First-principles data

DFT (r2SCAN) gives InMn3C (No. 221) (on the lattice of Ti3InC) a net moment of 2.16 μB/atom.
rVV10 gives Sn2Ge2SSe3 (No. 6) (+1.5% shear strain between [001] and [100]) a hole mass (harmonic mean over directions) of 0.697 m_e, an energy relative to the unstrained cell of 0.258 meV/atom and a shear stress of 0.207 GPa.
DFT (LDA) predicts that ordered W0.5Mo0.5Te2 (No. 187) has a mean electron mass of 0.47 m_e.
DFT (PBEsol) predicts that Zr3NbO8 (No. 115) (-3% biaxial strain in the (001) plane, other dimensions held) has a mean distance to the nearest neighbour of 2.044 Å, a shortest distance from O to its first shell of neighbours of 2.020 Å and a longest distance from O to its first shell of neighbours of 2.592 Å.